## trigonal AlB5N6 [P31m], neutral N vacancy (V(N)) (site 3 of 3), 36-atom supercell
GGA-PBE results
calculated highest occupied to lowest unoccupied eigenvalue gap: 0.000 eV

## MgMnGe, (001) film, about 13 Å thick
GGA-PBEsol results
net spin moment: 0.6 Bohr magnetons per atom

## rhombohedral Mg2CdZnO4 [R3m]
vdW-DF results
formation enthalpy: -2.2 eV per atom

## (11-20) trigonal IrRh2 surface [P-3m1], 5.4-Å-thick slab
GGA-PBE results
E_surf: 2.6 J/m^2

## La2Mg3Cd5 [Amm2]
GGA-PBEsol results
mean atomic volume: 25 A^3/atom

## monoclinic In2GaAlSb3As [Cm]
GGA-PBE results
crystal density: 5.050 g/cm³
mean nearest-neighbour (NN) spacing: 2.675 Å
cell parameter a: 29.37 Å
lattice parameter b: 4.463 Å
cell parameter along the c axis: 7.721 Å
∠(a, c) of the conventional cell: 94.98 degrees

## Ti2STe3, freestanding sheet
GGA-PBEsol results
electron work function: 4.9 eV

## hexagonal Ti6ZnSn [P-6m2]
mBJ results
calculated highest occupied to lowest unoccupied eigenvalue gap: 0.000 eV